1. SiS<sub>2</sub> (space group P2<sub>1</sub>/c), atomically thin sheet, layer number N = 1: PBE+D3(BJ) ionization energy 6.5 eV
2. intermetallic TiNbCu<sub>2</sub>(100) (space group P2/m), thickness t = 9.6 Å: DFT (r2SCAN) calculated band gap 0.0 eV